{"compound": "Cl migration from adsorbed ZrCl4 to adsorbed Al(N(CH3)2)2 to give Al(N(CH3)2)2Cl* + ZrCl3* on Al-terminated D023-ZrAl3(110)", "method": "rev-vdW-DF2", "Zr–Cl distance in the transition state, breaking bond [Å]": 3.23, "Al-Cl separation at the saddle point for the nascent bond [Å]": 2.35, "magnitude of the TS imaginary frequency with the slab atoms held fixed [1/cm]": 44, "net adsorbate charge at the transition state from Bader analysis [e]": -1.99, "ZPE difference between transition state and initial state [eV]": 0.02}